## TaCp(CO)3 adsorbed on N-terminated ε-TaN(10-11)
rev-vdW-DF2 results
remark: some starts fell apart, so it may be short-lived
net Bader charge of the adsorbate: -3.09 e
work function change upon adsorption at one adsorbate per 1.96 nm²: -0.03 eV
wavenumber of the stiffest harmonic adsorbate mode: 3163 cm⁻¹